tantalum diselenide (TaSe<sub>2</sub>), neutral Se<sub>Ta</sub> defect in a sheet, 36-atom cell; DFT-r2SCAN; height between the outermost atoms: 3.598 Å; mean outward shift of the defect site's first shell of neighbours: 0.187 Å; largest shift of a host atom: 0.243 Å
ordered Sn<sub>0.75</sub>Ge<sub>0.25</sub>O<sub>2</sub> (Pmmm, orthorhombic), neutral V<sub>Sn</sub> defect (site 1 of 3), 24-atom cell; DFT-PBEsol; net spin moment of the cell: 4 μB; largest spin moment on one atom: 0.478 μB
Be<sub>2</sub>La<sub>2</sub>O<sub>5</sub> (C2/c, monoclinic), Br<sub>O</sub> defect (site 3 of 4), 1 in 20; DFT-r2SCAN; net spin moment of the cell: 1 μB; largest spin moment on one atom: 0.175 μB
Ag<sub>2</sub>PdSn (P-6m2, hexagonal), Li<sub>Pd</sub> defect, 1 in 9; PET-OMat-S (machine-learned potential); substitution energy: -0.75 eV
Hf<sub>3</sub>Ir<sub>2</sub>RhAl<sub>3</sub> (P-62m, hexagonal), (10-10) surface plane, 18.6 Å film; DFT (LDA) (remark: doubtful: it includes the strain energy of another functional's geometry); surface energy: 2.64 J/m²
Y<sub>2</sub>BiO<sub>2</sub> (I4/mmm, tetragonal), Cl<sub>O</sub> defect, 1 in 10; DFT (LDA) (remark: doubtful: it includes the strain energy of another functional's geometry); substitution energy: 4.27 eV
Sr2RhZn (R3m), neutral Sr vacancy (site 2 of 2), 28-atom cell, from the pure elements; DFT-HSE06 (remark: doubtful: it includes the strain energy of another functional's geometry); formation energy: 1.99 eV
VCo3Ni4 (I4/mmm), (100) surface, 8.6 Å film; DFT-PBEsol (remark: doubtful); net magnetic moment: 0.62 μB per atom
Ga<sub>6</sub>PAs<sub>5</sub> (Pmm2, orthorhombic), Al<sub>Ga</sub> defect (site 3 of 4), 1 in 12; evGW@r2SCAN; theoretical widest gap near the Fermi level: 1.894 eV; theoretical gap between filled and empty levels: 1.894 eV
Pd<sub>2</sub>NiGe<sub>4</sub> (R-3m, rhombohedral), (11-20) surface plane, 9.6 Å film; r2SCAN+rVV10; density of states within about 0.2 eV of the Fermi level: 0.444 states/eV per atom
BaAuZn<sub>2</sub>Ge (I4mm, tetragonal), neutral V<sub>Zn</sub> defect, 25-atom cell; HSE12; density of states within about 0.4 eV of the Fermi level: 0.282 states/eV per atom
MnIn<sub>2</sub>SnO<sub>6</sub> (R-3, rhombohedral), neutral V<sub>In</sub> defect, 30-atom cell, from the pure elements; DFT-r2SCAN (remark: not the ground state); formation energy: 3.79 eV
ZrTiPt<sub>2</sub>Si<sub>2</sub> (P-4m2, tetragonal), neutral Zr<sub>Ti</sub> defect, 48-atom cell, from the pure elements; DFT-r2SCAN; formation energy: -0.29 eV
InGaAl2S6 (indium gallium aluminum sulfide) (R3), Cd at the Al position (CdAl) (site 1 of 2), 1 in 6; DFT-r2SCAN; lattice constant a: 6.241 Å; lattice constant c: 16.98 Å; mean distance from the doped site to its 6 nearest neighbours: 2.658 Å; change in volume per atom: 2.699 %
FeCoPd4 (P4/mmm); DFT-PBEsol; bulk modulus: 202 GPa
WSi<sub>2</sub>C<sub>3</sub> (Imm2, orthorhombic), (100) surface plane, 4.6 Å film; DFT-r2SCAN; surface energy: 1.96 J/m²